rev-vdW-DF2 on r2SCAN+rVV10 geometries run on hydrogenated amorphous silicon nitride (SiN:H) with 20% H (modelled as Si44N62H26), reaction Si-H + H2S → Si-SH + H2 of one molecule with one Si-H bond, at one 1.48 Å bond picked for a low product, with the attacked Si bonded to 1 H and 3 N, and the leaving H to 1 Si (remark: the same calculation in r2SCAN+rVV10 missed its lab check on reaction energies; the glass is a bond-switching model) finished: final-state energy relative to the free reactant molecule and pristine glass (by-product in the gas phase, negative if exoergic) = -0.95 eV
r2SCAN-D4//ωB97X-D3(BJ) run on dissociative ionization of gas-phase SiCl2(OH)2 by electron impact to give SiCl(OH)2⁺ + Cl + 2e⁻ (remark: not checked against measurements) finished: reaction threshold energy from thermochemistry at 0 K = 12.08 eV
r2SCAN meta-GGA run on InGaZnO4 (amorphous, low density, 4.75 g/cm³), O atom (bonded to 1 In, 1 Ga and 1 Zn; 3.99 Å from the defect) at interstitial H (charge +1; as a hydroxyl; nearest metals Ga at 2.4 Å, Ga at 2.6 Å, Zn at 2.7 Å, Zn at 2.9 Å and In at 3.2 Å) (remark: not checked against measurements; a learned potential made the glass; without the cell's charged background, about 0.2 eV higher per unit of positive charge; with the core hole its sign may differ) finished: initial-state O 1s binding energy relative to the average for oxygen in the defect-free film = 0.44 eV, initial-state chemical shift of the O 1s XPS binding energy from the same atom's defect-free value = 0.02 eV
r2SCAN+rVV10 run on 5-layer stack of BN in Ab Ba Cb Ba Ab stacking, sites lettered from the bottom, anions in capitals (remark: not checked against measurements) finished: valence-band maximum (VBM) energy referenced to the upper vacuum level, at a fraction 0.95 of the path from Γ to K = -6.019 eV, layer-projected weight of the valence band maximum (VBM) on layer 1 from the bottom = 2 %, layer-projected weight of the valence band maximum (VBM) on layer 2 from the bottom = 9 %, layer-projected weight of the valence band maximum (VBM) on layer 3 from the bottom = 77 %, layer-projected weight of the valence band maximum (VBM) on layer 4 from the bottom = 9 %, layer-projected weight of the valence band maximum (VBM) on layer 5 from the bottom = 2 %
r2SCAN meta-GGA run on Si (Fd-3m) with B on 0.463% of the Si sites (2.3×10²⁰ cm⁻³), periodic array of neutral dopants, at the undoped r2SCAN lattice, no spin-orbit coupling (remark: not checked against measurements) finished: shift of the valence band maximum on doping, referenced to the host atomic cores = 0.030 eV, VBM spectral weight = 99 %, B contribution to the valence band maximum = 0.9 %, shift of the conduction band minimum on doping, referenced to the host atomic cores = 0.021 eV, retained spectral weight at the conduction band minimum (CBM) = 100 %, percentage contribution of boron to the conduction band minimum (CBM) = 0.1 %
r2SCAN+rVV10 run on Si(111), with one H on each top Si atom, etch step (*Si)GeH2F + HF(g) → *SiH + GeH2F2(g) (HF breaking the last Ge-Si back bond), 1.15 nm² cell finished: r(Ge-F) at the TS, bond formed = 2.04 Å, r(Si-H) at the TS, bond formed = 1.73 Å, fluorine-hydrogen distance in the transition-state geometry, for the bond that breaks = 1.34 Å, germanium-silicon distance in the transition-state geometry, for the bond that breaks = 2.73 Å, lower bound on the imaginary frequency of the transition state = 944 1/cm
ωB97M-V//PBE0-D3(BJ) run on gas-phase reaction MoCl3(NMe2)2 → MoCl3(NMe2) + NMe2 (remark: not checked against measurements; unsure, as CCSD(T) disagrees) finished: bond dissociation enthalpy, ΔH_298 = 175.2 kJ/mol, Gibbs free energy of reaction at 298 K and 1 bar = 118 kJ/mol, Gibbs free energy of reaction at 500 K and 1 bar = 80 kJ/mol, Gibbs free energy of reaction at 700 K and 1 bar = 43 kJ/mol
optB88-vdW//r2SCAN+rVV10 run on bare copper(111), (diisopropylamino)silane adsorbed on a full inhibitor layer of butanethiol (bound by BuSH → C4H9S* + ½ H2; 6.1 per nm²), 1.48 nm² cell (remark: not checked against measurements) finished: ΔE_ads for the molecularly adsorbed state (negative = stable) = -0.54 eV
DFT-LDA run on tetragonal HfO2:Ce (P42/nmc, Ce at 12.5% of cations), clamped to the polar phase's (001) plane at +2% biaxial strain, in its own lowest orientation, one quasi-random Hf28Ce4O64 cell (remark: not checked against measurements; the tetragonal cell is distorted, and is tetragonal only on average) finished: calculated energy band gap (counting any defect levels) = 2.1 eV
HSE06 hybrid DFT run on H interstitial near the amorphous HfO2/amorphous InGaZn4O7 interface, 1.8 Å into the amorphous HfO2 from interface 1, bonded to 1 O at charge +1, bonded to 1 Ga + 1 Zn at charge -1, Fermi level at the VBM of amorphous InGaZn4O7, against H2 molecules (remark: one site in one model; not checked against measurements) finished: formation energy for a defect charge of +1 = -2.92 eV
ωB97M-V/SMD//B3LYP-D4 with 12 explicit outer waters plus a DLPNO-CCSD(T) correction found without them run on anation of [SbF4(H2O)]⁻ by F⁻ to [SbF5]²⁻ in aqueous media (leaving group H2O) (remark: the same calculation in ωB97M-V/SMD missed its lab check; the method's mean absolute error on like measurements is 2.3 log units) finished: log10 of the association constant at 25 °C = -3.5
PBE0-D3(BJ)//ωB97X-D3(BJ) run on the gas-phase ion-pair formation e⁻ + BCl3(SMe2) → BCl3⁻ + Me2S⁺ + e⁻ (remark: not checked against measurements) finished: reaction threshold energy from thermochemistry at 0 K = 8.60 eV